First-principles data

Within rev-vdW-DF2, MoOBr2 adsorbed on the Mo (321) facet (remark: a pose with a barely broken bond is lower; some starts fell apart, so it may be short-lived) is found to have a ΔZPE_ads of 0.02 eV, a q_ads (Bader) of -1.57 e, an adsorption-induced work function change at a coverage of one adsorbate per 1.11 nm² of 0.11 eV and an ω_max of the adsorbate (harmonic) of 464 cm-1.

Ru(MeCp)2 adsorbed on Ru(0001) was studied in rev-vdW-DF2, where its ΔZPE_ads equals -0.08 eV, its q_ads (Bader) equals 0.03 e, its adsorption-induced work function change at a coverage of one adsorbate per 1.59 nm² equals -1.28 eV and its ω_max of the adsorbate (harmonic) equals 3149 cm-1.

Within rev-vdW-DF2, SiBrCl3 adsorbed on the Si-terminated C54 TiSi2(111) surface is found to have a ΔZPE_ads of 0.02 eV, a q_ads (Bader) of -0.05 e, an adsorption-induced work function change at a coverage of one adsorbate per 1.36 nm² of -0.05 eV and an ω_max of the adsorbate (harmonic) of 586 cm-1.

Within rev-vdW-DF2, ZnI2 adsorbed on Cu(111) (remark: an adsorbate has partly split; close to its periodic image, so may depend on the cell's size; some starts fell apart, so it may be short-lived) is found to have a ΔZPE_ads of 0 eV, a q_ads (Bader) of -0.30 e, an adsorption-induced work function change at a coverage of one adsorbate per 0.9 nm² of -0.30 eV and an ω_max of the adsorbate (harmonic) of 152 cm-1.

CH3CH2NHCH3 adsorbed on Rh(111) was studied in rev-vdW-DF2, where its ΔZPE_ads equals 0.04 eV, its q_ads (Bader) equals 0.17 e, its adsorption-induced work function change at a coverage of one adsorbate per 1.01 nm² equals -1.21 eV and its ω_max of the adsorbate (harmonic) equals 3269 cm-1.

the AlH2(acetylacetonato) adsorbate on Al/Ni-terminated NiAl(110) (acac: acetylacetonate) was studied in rev-vdW-DF2, where its ΔZPE_ads equals 0.01 eV, its q_ads (Bader) equals 0.39 e, its adsorption-induced work function change at a coverage of one adsorbate per 0.94 nm² equals -1.60 eV and its ω_max of the adsorbate (harmonic) equals 3118 cm-1.

Within rev-vdW-DF2, IrCp(CO)2 adsorbed on Ir(211) (remark: a pose with a barely broken bond is lower; some starts fell apart, so it may be short-lived) is found to have a ΔZPE_ads of -0.06 eV, a q_ads (Bader) of -0.27 e, an adsorption-induced work function change at a coverage of one adsorbate per 1.82 nm² of -0.17 eV and an ω_max of the adsorbate (harmonic) of 3091 cm-1.

Co(iPr-amd)2 adsorbed on Co/Si-terminated CoSi2(110) (iPr-amd: N,N'-diisopropylacetamidinate) was studied in rev-vdW-DF2, where its ΔZPE_ads equals 0.04 eV, its q_ads (Bader) equals -0.37 e, its adsorption-induced work function change at a coverage of one adsorbate per 1.62 nm² equals -1.29 eV and its ω_max of the adsorbate (harmonic) equals 3044 cm-1.

Within rev-vdW-DF2, Al(N(CH3)2)2(CH3) adsorbed on Al-terminated Al3Ta(110) is found to have a ΔZPE_ads of 0.06 eV, a q_ads (Bader) of -0.75 e, an adsorption-induced work function change at a coverage of one adsorbate per 1.4 nm² of -0.57 eV and an ω_max of the adsorbate (harmonic) of 3006 cm-1.

Within rev-vdW-DF2, SiH3N(CH3)2 adsorbed on Ni/Si-terminated NiSi(111) (remark: some starts fell apart, so it may be short-lived) is found to have a ΔZPE_ads of 0.07 eV, a q_ads (Bader) of -0.05 e, an adsorption-induced work function change at a coverage of one adsorbate per 1.16 nm² of -1.16 eV and an ω_max of the adsorbate (harmonic) of 3015 cm-1.

Within rev-vdW-DF2, SiBr3Cl(ads) on Si-terminated MoSi2(112), tetragonal phase is found to have a ΔZPE_ads of 0.02 eV, a q_ads (Bader) of -0.02 e, an adsorption-induced work function change at a coverage of one adsorbate per 1.24 nm² of -0.15 eV and an ω_max of the adsorbate (harmonic) of 560 cm-1.